optPBE-vdW run on CeAgAs₂ (space group P4/nmm) finished: theoretical band gap = 0.0 eV
r2SCAN+D3(BJ) run on Cu₂GeO₃ (space group Cc) finished: volume = 12 Å³ per atom
r2SCAN meta-GGA run on Sn3Ge5 (space group Cm), neutral Ge vacancy (site 2 of 5), 32-atom cell finished: density of states within about 0.4 eV of the Fermi level = 0.171 states/eV per atom
r2SCAN meta-GGA run on ScCuAgAl₃ (space group P6₃/mmc) finished: density of states within about 0.4 eV of the Fermi level = 0.286 states/eV per atom
HSE06 hybrid DFT run on Ga₅AlNP₅ (space group Pm), Zn_Ga (site 4 of 5), 1 out of 10 finished: theoretical gap between filled and empty levels = 0.000 eV
r2SCAN meta-GGA run on americium(III) oxychloride (100) surface (space group P4/nmm), film 9.9 angstroms in thickness (remark: doubtful: it includes the strain energy of another functional's geometry) finished: surface energy = 0.8 J/m²
vdW-DF-cx run on Lu6Zn5Si (space group Cmmm) finished: theoretical band gap = 0.0 eV
HSE06 hybrid DFT run on B27 titanium monosilicide, Mg_Si, x_Mg = 12.5% finished: density of states within about 0.4 eV of the Fermi level = 0.404 states/eV per atom
MS2 run on Be₈Se₅O₃ (space group Cm) finished: onset of strong absorption (10 per μm) = 4.394 eV, reflectance at 589 nm = 17.80 %, refractive index at 589 nm = 2.460, extinction coefficient at 589 nm = 0.000, refractive index at 193 nm = 3.121, extinction coefficient at 193 nm = 1.342
DFT (PBEsol) run on Ni₆Ag₂CoCu₃Sn₄ (space group Cm) finished: volume = 14 Å³ per atom
r2SCAN+rVV10 run on Sr3SeTe2 (space group P-3m1), neutral Sr vacancy (next to 3 Se and 3 Te), 24-atom cell, from the pure elements finished: formation energy = 6.8 eV
MACE-MPA-0 (machine-learned potential) run on AgCoF₄ (space group Cmmm) (remark: not the ground state) finished: volume = 15 Å³ per atom